Calculated properties

The (100) facet of CsF<sub>4</sub>Sc in I-4m2 (16.2 Å thick layer) was studied in DFT (PBEsol), where its average nearest-neighbour interatomic distance equals 2.092 Å, its height difference between the highest and lowest nuclei in the film equals 14.85 Å and its separation of the closest pair of atoms equals 1.918 Å. A 2D sheet of Bi<sub>3</sub>I<sub>3</sub>Pt<sub>4</sub>Tl<sub>2</sub> in Cm (2L) was studied in r2SCAN+D3(BJ), where its average nearest-neighbour interatomic distance equals 2.754 Å, its out-of-plane distance between the outermost atoms equals 9.553 Å and its mean interlayer d-spacing equals 6.100 Å.